{"compound": "the reaction Al(CH2CHCH2)I2* → Al(CH2CHCH2)I* + I* on Al/Ir-terminated IrAl(110)", "method": "RPBE//rev-vdW-DF2", "remark": "this method puts whole depositions too far uphill", "reaction energy (each species adsorbed separately) [eV]": -0.24}
{"compound": "Si₀.₅Ge₀.₅(100) (2×1) reconstruction with one Cl on each atom of the dimers", "system": "etch step (*Ge)2GeCl2 → the surface without it + GeCl2(g) (GeCl2 leaving; once the site has reacted with 1 Cl2), at a site where one Ge atom starts bonded to Cl at 2.14, Cl at 2.25, Ge at 2.43, Ge at 2.53 Å, 1.22 nm² cell", "method": "r²SCAN+rVV10", "remark": "includes the strain of a crowded layer; one random arrangement of the alloy", "zero-point correction to the activation barrier (from the start of the path) [eV]": -0.04, "zero-point correction to the reaction energy (to the separated products) [eV]": -0.07}
{"compound": "otherwise hydrogen-terminated Si(110) surface", "system": "band of the Si-H stretch of SiH bonded to Ge and two Si (one mode per cell) at the reacting site before the step SiH2Cl2(g) → SiHCl2* + H* (at two bonded surface atoms (bare Ge and bare Ge)), 1.3 nm² cell", "method": "PBEsol", "mean length of the stretching bonds [Å]": 1.513}
{"compound": "gaseous MoO(SiH2Cl)Cl2", "method": "ωB97X-D3(BJ)", "dipole moment [D]": 1.13}
{"compound": "reaction Mo(N(CH3)2)2* → Mo(CH3NCH2)(N(CH3)2)* + H* on Si-terminated Mo3Si(110)", "method": "rev-vdW-DF2", "remark": "this method puts whole depositions too far uphill", "reaction energy (each species adsorbed separately) [eV]": 0.15}
{"compound": "InGaZnO₄ (indium gallium zinc oxide)", "space_group": "P2/m, no. 10", "system": "chromium-on-gallium substitution (Cr_Ga), Ga and Zn ordered in rows, charge +2, spin 1/2, about Cs symmetry, nucleus: Cr with 5 O at 1.63 to 2.15 Å, part of the defect and with the most spin", "method": "HSE06", "remark": "not checked against measurements", "quadrupole coupling eQVzz/h of ⁵³Cr [MHz]": -30.7, "field-gradient asymmetry η": 0.35}
{"compound": "shorted metal-insulator-metal capacitor with VN(110) electrodes and a wurtzite AlN(0001) dielectric", "system": "8 cation planes thick, rock-salt VN strained to fit the film, abrupt single-domain model", "method": "spin-polarized r²SCAN+rVV10 on geometries relaxed without spin", "remark": "the same calculation in r2SCAN+rVV10 missed its lab check; the electrode is strained by up to 7.3%; an electrode reconstructed; includes any change in the interface's bonding", "change in the electron barrier on polarization switching (pointing away from the electrode minus toward it) [eV]": 0.48}
{"compound": "gas-phase reaction Al(EtCp)(CH3)2 → Al(CH3)3 + cyclo[C(CH2)CHCHCHCH]", "method": "RPBE//PBE0-D3(BJ)", "remark": "not checked against measurements", "reaction enthalpy at 298 K [kJ/mol]": 90.0}
{"compound": "P substituting for Ni at the Σ5 (210)[001] symmetric tilt grain boundary in NiAl with the CsCl structure", "system": "one solute atom per 0.73 nm²", "method": "PBEsol", "remark": "not checked against measurements", "Rice-Wang change in the work of separation per solute atom (negative if embrittling) (solute left where the cleavage finds it) [eV]": -1.28}
{"compound": "a regular Si-O bond near the interface of monoclinic HfO2(001) on amorphous SiO2", "system": "0.6 Å into the amorphous SiO2 from interface 1, total charge 0, reaction: Si-O + H2 → Si-H + H-O", "method": "r²SCAN", "remark": "one path at one site in one model; the bonds that change differ from those named; may include a change elsewhere in the stack; not checked against measurements", "energy of the initial state relative to the neutral site alone and H2 in the gas [eV]": -0.03, "energy of the final state relative to the neutral site alone and H2 in the gas [eV]": 1.04}
{"compound": "gaseous Se(vinyl)2", "system": "name: divinylselenium", "method": "binary-encounter-Bethe (BEB) theory on Hartree-Fock orbitals with an ωB97M-V threshold", "remark": "not checked against measurements", "peak total electron-impact ionization cross section [Å²]": 13.7, "electron energy at the peak of the ionization cross section [eV]": 68}
{"compound": "amorphous HfO2 with 6.7 OH per nm²", "system": "reaction O-H* + HfCp(NMe2)3 → O-Hf(C5H5)(NMe2)2* + HNMe2 (HfCp(NMe2)3 = (cyclopentadienyl)tris(dimethylamido)hafnium) at a full inhibitor layer of trimethoxy(propyl)silane (bound by Si(nPr)(OMe)3 + H* → SiC5H13O2* + CH4O; 2.5 per nm²), 1.19 nm² cell, gas at 10 Pa", "method": "transition-state theory on rev-vdW-DF2//r²SCAN+rVV10", "remark": "not checked against measurements; from a constrained structure, not a true saddle; one patch of a glass that a learned potential made; with estimated vibrations", "log10 of the rate constant of the reaction from the adsorbed state in s⁻¹ (250 °C)": -32.9}
{"compound": "MgAl₂", "space_group": "I4₁/amd, no. 141", "method": "RPBE + Boltzmann transport", "remark": "the same calculation in r2SCAN missed its lab check", "phonon-limited resistivity at 295 K (along a) [μΩ cm]": 6.23, "phonon-limited resistivity at 295 K (along c) [μΩ cm]": 7.08, "phonon-limited resistivity at 295 K (averaged over directions) [μΩ cm]": 6.49}
{"compound": "surface step Ta(C₂H₅)F₄* + H* ⟶ TaF₄* + C₂H₆* on Al₃Ta(110) terminated by Al", "method": "harmonic transition-state theory on optB88-vdW//rev-vdW-DF2", "remark": "the same calculation in rev-vdW-DF2 missed its lab check on barriers", "log10 of the backward rate constant in s⁻¹ (300 °C, per site at unit coverages)": 1.6}
{"compound": "Ti₂N (dititanium nitride)", "space_group": "P4₂/mnm, no. 136", "system": "ruthenium diffusion by exchange with a vacancy, on Ti's site, paired with a vacancy of Ti", "method": "PBEsol on r²SCAN geometries", "remark": "not checked against measurements", "solute-vacancy binding energy (positive if they attract) [eV]": 0.46}
{"compound": "amorphous SiO₂ surface with a coverage of 4.1 OH/nm²", "system": "etch step (*O)2SiF2 + CHF3(g) → (*O)SiF3 + *OCHF2 (CHF3 breaking the Si-O back bond; once the site has reacted with 1 HF), at the Si that starts bonded to F at 1.57, F at 1.58, O at 1.60 and O at 1.61 Å, whose 1.61 Å bond breaks, 1.45 nm² cell", "method": "transition-state theory on HSE06-D3(BJ)//r²SCAN+rVV10 with a CCSD(T) cluster correction", "remark": "r2SCAN+rVV10 missed its lab check on barriers; one patch of a glass that a learned potential made; one site of one small amorphous model; the saddle may be that of another motion; the surface is metastable, as it has a lower form", "log10 of the rate of crossing the barrier in s⁻¹ (from the gas at 1 Torr, per free site, 25 °C)": -38.4, "log10 of the rate of crossing the barrier in s⁻¹ (from the gas at 1 Torr, per free site, 250 °C)": -21.4, "log10 of the rate of crossing the barrier in s⁻¹ (from the gas at 1 Torr, per free site, 600 °C)": -12.1, "log10 of the rate constant of crossing the barrier in s⁻¹ (from the adsorbed state, 25 °C)": -32.8, "log10 of the rate constant of crossing the barrier in s⁻¹ (from the adsorbed state, 250 °C)": -13.8, "log10 of the rate constant of crossing the barrier in s⁻¹ (from the adsorbed state, 600 °C)": -3.7}
{"compound": "a-Si₃N₄ with 4.3 NH₂/nm² and 4.3 NH/nm²", "system": "HfI4 adsorbed on a full inhibitor layer of acetylacetone (enol) (bound by Hacac + NH2* → C5H7O2* + NH3; 3.4 per nm²), 1.16 nm² cell", "method": "r²SCAN+rVV10", "remark": "one patch of a glass that a learned potential made; the slab has a lower form", "shortest distance from the molecule's Hf to an inhibitor's O [Å]": 2.09, "height of the precursor's Hf above the undisturbed layer's top heavy atom [Å]": 2.1, "net Bader charge of the adsorbed molecule [e]": -0.05}
{"compound": "the gas-phase dissociation SiCpH2 → SiH2 + Cp", "method": "ωB97M-V//ωB97X-D3(BJ)", "remark": "not checked against measurements", "bond dissociation energy at 0 K [eV]": 1.89}
{"compound": "F_O in amorphous Ga-Zn oxide (Ga:Zn = 2:1)", "system": "at an O site originally bonded to Ga at 1.85 Å, Ga at 1.92 Å, Zn at 2.20 Å, Zn at 2.24 Å", "method": "HSE06 (relaxed in HSE06)", "remark": "a learned potential made the glass; not checked against measurements; one site in one model; may include the glass's own relaxation; includes a lasting rearrangement of the glass", "transition level below conduction band (+1/-1) [eV]": -0.66}
{"compound": "bixbyite diindium trioxide", "space_group": "Ia-3, no. 206", "system": "chromium-on-indium substitution (Cr_In), on the In site with 6 O neighbours at a mean 2.18 Å, net spin 2 μB at charge +1 and 3 μB at charge 0, in a metastable form at charge +1", "method": "r²SCAN", "remark": "from an extrapolated curve; such barriers missed their lab check, and real ones can be far lower", "Marcus capture barrier (electron capture at charge +1) [eV]": 0.01}
{"compound": "H-transfer step from adsorbed CH₂CHCHO to the Rh(111) surface, CH₂CHCHO* → CH₂CHCO* + H*", "method": "RPBE//rev-vdW-DF2", "activation barrier from the adsorbed reactant [eV]": 0.30, "energy of the transition state relative to the gas-phase reactant [eV]": -0.47}
{"compound": "Cl interstitial in amorphous Ga₂O₃", "system": "at a site where it rests at charge -1 as a chloride ion, with Cl bonded to Ga at 2.38 Å, Ga at 2.54 Å, Fermi level at the conduction band minimum, against ½Cl2", "method": "HSE06 (relaxed in HSE06)", "remark": "a learned potential made the glass; not checked against measurements; one site in one model", "formation energy (charge -1) [eV]": -1.35}
{"compound": "4H-carborundum", "system": "nitrogen at an interstitial site (Nᵢ), 4H polytype, charge +1, on the C site with 4 Si at 1.88 to 1.90 Å", "method": "r²SCAN", "Bader charge of C (mean over 2 atoms 3.0 Å from the defect's centre) [e]": -2.73, "Bader charge of Si (mean over 2 atoms 3.0 Å from the defect's centre) [e]": 2.73, "Bader charge of C (mean over 3 atoms 3.1 Å from the defect's centre) [e]": -2.71, "Bader charge of C (mean over 2 atoms 3.7 Å from the defect's centre) [e]": -2.71}
{"compound": "the aqueous equilibrium [InF2(H2O)4]⁺ ⇌ [InF2(OH)(H2O)3] + H⁺", "method": "ωB97M-V/C-PCM//B3LYP-D4 with no outer waters and a literature proton hydration energy", "remark": "the same calculation in ωB97M-V/SMD missed its lab check; a structure keeps a stray imaginary mode", "pKa at 25 °C": 0.0}